At the DFT (PBEsol) level, fluorite CoSi₂ Σ3 (112)[1-10] symmetric tilt grain boundary with Mn replacing Co (0.96 at/nm² of solute) (remark: not checked against measurements) shows a segregation energy from the same sort of site in bulk CoSi₂ (negative if bound) at the most stable site of -0.67 eV.